Compound, Case, Functional, Remark, Overall reaction energy per atom removed [eV]
SnF4(001) surface, "reaction Sn* + 4 F* + 3 H(Me2amd)(g) → Sn vacancy + SnF(Me2amd)3(g) + 3 HF(g) (Me2amd = N,N'-dimethylacetamidinate) at a top Sn atom (originally bonded to 6 F), cell area 1.65 nm²", HSE06-D3(BJ)//r²SCAN+rVV10, r2SCAN+rVV10 missed its lab check on which materials etch, 3.87
adsorbate-free rutile-type TiO2(110), "reaction Ti* + 4 CH3SH(g) → Ti vacancy holding 4 H + Ti(SCH3)4(g) at a top Ti atom (originally bonded to 5 O), cell area 1.15 nm²", HSE06-D3(BJ)//r²SCAN+rVV10, r2SCAN+rVV10 missed its lab check on which materials etch; sensitive to the slab's thickness, 0.71